Computed values

| formula | space group | system | theory | remark | result |
|---|---|---|---|---|---|
| Ge6SSe5 | P2/m, No. 10 | - | SevenNet-l3i5 (machine-learned potential) | - | bulk elastic modulus 56 GPa |
| Nb2TiSi6 | C222, No. 21 | - | PET-OMAD-S (machine-learned potential) | - | bulk elastic modulus 153 GPa |
| HfTe2 | - | two-dimensional structure, biaxial strain ε∥ = +1% | PW91 | - | average DOS within approximately ±0.2 eV of the Fermi level 0.198 states/eV per atom; strain energy 1.060 meV atom⁻¹; average in-plane stress (tensile positive) 0.575 N/m |
| HgMnPb2O4 | P4/mmm, No. 123 | - | DFT-HSE06 | - | magnetic moment per atom 0.00 μB per atom |
| Fe7Co5Ni2 | P2/m | +1% biaxial strain in the (001) plane | PET-OMat-S (machine-learned potential) | - | strain energy 1.354 meV atom⁻¹; mean biaxial stress (tension positive) 1.978 GPa |
| LuGaAl2O6 | R3 | - | MACE-MPA-0+D3(BJ) (machine-learned potential) | - | GH 95.38 GPa; aggregate Young's modulus Y (VRH) 246.9 GPa; elastic modulus C11 359.3 GPa; elastic modulus C12 164.9 GPa; elastic modulus C13 114.5 GPa; elastic modulus C33 310.7 GPa |
| Ru4Ge3Si | R3 | -0.5% biaxial strain in the (0001) plane | DFT-PBE | - | strain perpendicular to the (0001) plane 0.300 % |
| La4LuSc3O12 | P-1 | -1% uniaxial strain along [001] | PET-MAD-S 1.6 (machine-learned potential) | - | atomic volume 13.5 Å³/atom |
| TiSiC2 | P3m1, No. 156 | [0001] axis strained uniaxially by -0.5% | DFT-PBEsol | without LO-TO splitting | highest optical phonon frequency at Γ 721 1/cm |
| Ti2MoC2Si | P-6m2, No. 187 | - | DFT (LDA) | - | calculated VBM–CBM gap 0.00 eV |
| NbReS2Se2 | P-6m2 | -3% biaxial strain in the (0001) plane | r²SCAN+D3(BJ) | - | average DOS within approximately ±0.2 eV of the Fermi level 0.767 states/eV per atom; strain energy 28.23 meV atom⁻¹; mean biaxial stress (tension positive) -7.655 GPa |
| SnZrSSe3 | P3m1, No. 156 | +2% biaxial strain in (0001), no Poisson relaxation | DFT (LDA) | - | calculated VBM–CBM gap 0.32 eV |